DFT results

- Cu2Te (space group C2/m): r2SCAN+D3(BJ) d<sub>min</sub>(Cu–any atom) 2.481 Å